First-principles data

| compound | space group | case | theory | remark | result | observed |
|---|---|---|---|---|---|---|
| N1 W2 | R3̄m, #166 | - | RPBE//rev-vdW-DF2 | not checked against measurements | enthalpy of formation 0.0 eV atom⁻¹ | N1 W2 (Fm-3m): formation enthalpy = -17.2 kcal/mol (298 K) |
| gas-phase ion-pair formation e⁻ + CoCp(PH3) → Co(PH3)⁺ + Cp⁻ + e⁻ | - | - | r²SCAN-D4//ωB97X-D3(BJ) | not checked against measurements | thermodynamic threshold energy at 0 K 8.37 eV | - |
| P21/c phase of Hf₀.₅Zr₀.₅O₂ | - | epitaxial constraint: polar phase (011), biaxial strain -3%, orientation of lowest energy for this phase, 1 SQS, Hf₁₆Zr₁₆O₆₄ | r²SCAN+rVV10 | not checked against measurements | mean static relative permittivity at constant strain 19.5; static permittivity normal to the film (at fixed strain, with its long axis at about 45° to the film's normal, its twofold axis in the film's plane and the normal within its acute angle) 17.9; direction-averaged optical permittivity 4.70; lowest principal static κ at fixed strain 15.7; intermediate principal component of the static permittivity tensor (clamped) 19.5; greatest principal value of the static relative permittivity tensor at zero strain change 23.3 | - |
| P2O5-SiO2 glass with an atomic ratio Si:P of 8:1 (model composition Si₃₂P₄O₇₄) | - | reaction Si-O + HBr → Si-Br + H-O of one molecule with one Si-O bond, attack on the Si of an SiO4 unit at one 1.63 Å bond chosen for a low saddle point, leaving O shared by 2 Si with a bridging angle of 127° | r²SCAN+rVV10 | this method missed its lab check on reaction energies; the glass is a bond-switching model | product-state energy with the free molecule plus empty glass as the zero of energy (negative = more stable) 0.26 eV | - |
| low-density amorphous InGaZnO₄ (5.24 g/cm³) | - | O atom (bonded to 1 In and 2 Ga; 3.31 Å from the defect) at an O vacancy holding two H (charge 0; as two H on metals; the missing O was bonded to 2 Ga and 1 Zn; nearest metals Ga at 1.9 Å, Zn at 2.1 Å, Ga at 2.2 Å, In at 3.4 Å and Ga at 3.7 Å) | r2SCAN | not checked against measurements; a learned potential made the glass; with the core hole its sign may differ | O 1s binding energy shift in the initial-state approximation, relative to the O mean in the pristine film 0.33 eV; change in the atom's initial-state O 1s binding energy on introducing the defect 0.10 eV | - |
| bare W(110) | - | tetrakis(ethylmethylamido)hafnium adsorbed on a full inhibitor layer of (dimethylamino)trimethylsilane (bound by SiMe3(NMe2) → SiC5H14N* + ½ H2; 2.0 per nm²), less one molecule per cell,, 1.48 nm² cell, gas at 10 Pa | transition-state theory on optB88-vdW//r²SCAN+rVV10 | not checked against measurements; with estimated vibrations | log₁₀ of the equilibrium fractional surface coverage of the undissociated molecule at 250 °C, reactions excluded -1.0 | - |
| Mo(C₂H₄)F₅(a) → MoF₅(a) + C₂H₄(a) on the molybdenum (110) surface | - | - | RPBE//rev-vdW-DF2 | the top lies below the separated reactants or products | barrier height from the adsorbed reactant to the transition state -0.01 eV | - |
| 2L MoSi₂N₄ (parallel, AbBcBbA BcCaCcB) | - | bottom-up stacking notation, uppercase anions, clamped-ion calculation with symmetric dual-gate doping and 300 K carriers | LDA | not checked against measurements; rough if the carriers fill a light pocket | E_F − E_V at p = 3×10¹³ cm⁻² -58 meV; E_F − E_V at p = 1×10¹³ cm⁻² -7 meV; E_F − E_V at p = 0.3×10¹³ cm⁻² 33 meV; Fermi level position with respect to the CBM for 0.3×10¹³ electrons/cm² -25 meV; Fermi level position with respect to the CBM for 1×10¹³ electrons/cm² 9 meV; Fermi level position with respect to the CBM for 3×10¹³ electrons/cm² 47 meV | - |
| thermal ALD of Ru on Ru(0001) from Ru(C6H6)(tmm), then HI, then H2 | - | doses: 10 Pa for 2 s then 100 Pa for 10 s then 100 Pa for 10 s, with 5 s purges, tmm: trimethylenemethane | a mean-field microkinetic model on rev-vdW-DF2 (worse than guessing on published processes) | this model missed its lab check; the model has no sink for the precursor's carbon, so any that stays limits growth; by-products leave only because the model's crowding weakens their binding; self-limited growth, with solid C favoured | net Ru deposition per ALD cycle at 300 °C 1.2 atoms/nm²; net Ru deposition per ALD cycle at 400 °C 1.3 atoms/nm² | - |
| amorphous In-Zn oxide (In:Zn = 1:1) | - | In atom (bonded to 6 O at 2.09 to 2.28 Å), defect-free, quenched sample 3 | r2SCAN | such values missed their lab check, which had only other elements; a learned potential made the glass; the sign means little, as η is near 1 | ¹¹⁵In NMR quadrupolar coupling parameter C_Q -121 MHz; electric field gradient asymmetry parameter 0.96 | - |
| technetium–antimony neutral-atom pair in isolation | - | b = 0 trajectory on the lowest electronic state found, as a function of relative translational energy | scalar-relativistic MP2 | not checked against measurements | minimum internuclear distance at a collision energy of 1 eV 1.964 angstrom; minimum internuclear distance at a collision energy of 3 eV 1.887 angstrom; minimum internuclear distance at a collision energy of 10 eV 1.725 angstrom; minimum internuclear distance at a collision energy of 100 eV 1.219 angstrom | - |
| gas-phase reaction TiI3 → TiI2 + I | - | - | a collision-limit estimate on CCSD(T)//PBE0-D3(BJ) | not checked against measurements | upper bound on log10(k∞/s⁻¹) at 200 °C -15.4; upper bound on log10(k∞/s⁻¹) at 300 °C -9.8; upper bound on log10(k∞/s⁻¹) at 400 °C -5.9 | - |